Formula, Symmetry, Functional, Remark, "Energy of mixing ΔE_mix (reference states: TaWB and MoWB, both in space group P4/mbm) [meV per atom]"
B4Mo3TaW4, "Amm2, no. 38", HSE12s+SOC, doubtful: it includes the strain energy of another functional's geometry, -1.280